Formula & Space group & System & Theory & Remark & Result & measured \\
\hline
FrDy2AlO5 & #140 & - & DFT-r2SCAN & 4f moments left out & net moment 0.00 μB/atom & - \\
PtWSe3 & P21 & - & r2SCAN+rVV10 & - & net moment 0.00 μB/atom & - \\
Fe2AlB2 & #65 & - & DFT-PBEsol & - & energy of formation -0.44 eV/atom & - \\
BeMnF6 & #11 & - & DFT-r2SCAN & - & largest atomic moment 2.30 μB; magnetisation 0.00 T; lead of parallel spins over the best other order -1 meV per magnetic atom & - \\
NaSc3Ti5V6N15 & #5 & - & DFT-r2SCAN & - & volume 9.7 Å³/atom & - \\
InZr2TiN5 & #8 & - & DFT-r2SCAN & - & energy of formation -1.31 eV/atom & - \\
CuNiO2 & #63 & - & HSE06 fit to orders, Monte Carlo & classical, and 479 K with the quantum factor & Néel temperature by the fit to orders in HSE06 193 K & - \\
BiRh3S6 & #148 & - & r2SCAN+rVV10 & - & density 5.68 g/cm³; energy above competing phases 85 meV/atom; cohesive energy 4.36 eV/atom & - \\
LaYMo2N6 & P42/mnm & - & DFT-r2SCAN & - & energy of formation -0.96 eV/atom & - \\
Pt2InGe & #59 & - & r2SCAN+rVV10 & - & density 13.10 g/cm³; cohesive energy 5.30 eV/atom; states at Fermi level 0.331 per eV per atom & - \\
Zr2TiO6 & #13 & - & r2SCAN+rVV10 & - & net moment 0.00 μB/atom & - \\
CuZn9O10 & #1 & - & r2SCAN+U+rVV10 & - & shear modulus 37.5 GPa; Young's modulus 104 GPa & - \\
PtSn3O5 & #15 & - & r2SCAN+rVV10 & - & energy of formation -1.65 eV/atom & - \\
NaMnAs & P4/nmm & double counting: following, kelvin: 600 & PBEsol+DMFT at 600 K & - & magnetic ions' share of the states at the poorer edge of the gap by DMFT, taken as 0 if there is no gap or a wide band sets it 43 % & - \\
Cs2NaH & #166 & - & r2SCAN+rVV10 & - & energy of formation -0.08 eV/atom & - \\
BiCuNi2O6 & R3 & - & r2SCAN+U+rVV10 & - & energy of formation -0.99 eV/atom & - \\
KLiO2 & #194 & - & DFT-HSE06 & - & theoretical band gap 3.47 eV & - \\
SrF2 & P4/nmm & (100) surface & DFT-r2SCAN & - & surface energy 0.46 J/m2 & SrF2 (fluorite, Fm-3m): surface energy = 0.356 J/m² (controlled cleavage) \\
Ba2OsC2 & #62 & - & DFT-r2SCAN & - & density 6.97 g/cm³; energy above competing phases 42 meV/atom; cohesive energy 5.53 eV/atom; states at Fermi level 0.34 per eV per atom & - \\
FeNi4AsTe2 & #7 & - & DFT-r2SCAN & - & volume 17.6 Å³/atom & - \\
SbBr3Cl4 & C2/m & - & G0W0 from r2SCAN (with r2SCAN's spin-orbit coupling added) & - & theoretical least direct gap by G0W0 with spin-orbit coupling 3.06 eV; theoretical excess of the least direct gap over the band gap by G0W0 with spin-orbit coupling 0.11 eV & - \\
SiO2 & #122 & neutral O vacancy (V_O) & r2SCAN with the RPA's correction & - & energy of a vacancy of the most electronegative element with the RPA's correction 5.42 eV & - \\
Ta2Nb6Ge & #148 & - & DFT-r2SCAN & - & shear modulus 43 GPa; Young's modulus 120 GPa & - \\
KClO3 & #156 & - & DFT-r2SCAN & - & density 2.43 g/cm³; energy above competing phases 147 meV/atom; cohesive energy 2.90 eV/atom & KClO3 (monoclinic, P21/m): density = 2.32 g/cm³ \\